Simulation summary

We ran optB88-vdW//r2SCAN+rVV10 on the reaction [C5H13O2Si]* + Mo(cht)(CO)3 → [C5H13O2Si]Mo(cht)(CO)2* + CO (Mo(cht)(CO)3 = tricarbonyl(cycloheptatriene)molybdenum) at a full inhibitor layer of trimethoxy(propyl)silane (bound by Si(nPr)(OMe)3 + H* → SiC5H13O2* + CH4O; 2.8 per nm²), less one molecule per cell, on amorphous SiO₂ surface bearing 4.1 OH groups per nm² (1.45 nm² of surface per supercell) (remark: not checked against measurements; from a constrained structure, not a true saddle; one patch of a glass that a learned potential made; the constraint may raise the top; the slab has a lower form) and found that its transition-state energy (relative to the separated reactants) is 0.96 eV and its activation barrier (from the adsorbed state) is 2.20 eV.